First-principles data

When C<sub>14</sub>H<sub>14</sub>N<sub>4</sub>O<sub>4</sub>Zn (space group Cc, No. 9) is calculated with r2SCAN+rVV10, the mean atomic volume is 10 Å³/atom.
When Sr<sub>2</sub>CaLaTe<sub>4</sub> (space group P2/m, No. 10) is calculated with r2SCAN+rVV10, the mean atomic volume is 35 Å³/atom.
We ran r2SCAN+rVV10 on Hg<sub>2</sub>SeBrCl (space group C2/m, No. 12) and found that its mean atomic volume is 29 Å³/atom.
We ran DFT (r2SCAN) on Hf<sub>3</sub>Ir<sub>2</sub>Si<sub>3</sub> (space group Cmcm, No. 63) and found that its mean atomic volume is 16 Å³/atom.
We ran DFT (r2SCAN) on BaTiNiAs2 (space group I-4m2) and found that its mean atomic volume is 22 Å³/atom.
We ran DFT (r2SCAN) on Mg<sub>7</sub>Ag<sub>2</sub>In (space group P3m1, No. 156) and found that its mean atomic volume is 22 Å³/atom.
When Ta<sub>2</sub>W (space group P-3m1, No. 164) is calculated with DFT (r2SCAN), the mean atomic volume is 17 Å³/atom.
When CaSnSb (space group Cmcm, No. 63) is calculated with r2SCAN+rVV10, the mean atomic volume is 27 Å³/atom.
We ran DFT (r2SCAN) on K2Zr(NH2)6 (space group R-3c) and found that its mean atomic volume is 9 Å³/atom.
When Cs<sub>3</sub>Mn<sub>2</sub>InCl<sub>9</sub> (space group P-3m1, No. 164) is calculated with r2SCAN+U+rVV10, the mean atomic volume is 28 Å³/atom.
We ran DFT (r2SCAN) on La<sub>2</sub>MgFeC (space group P4/mmm, No. 123) and found that its mean atomic volume is 23 Å³/atom.
When Ba6Ge2F (space group P21/c) is calculated with DFT (r2SCAN), the mean atomic volume is 39 Å³/atom.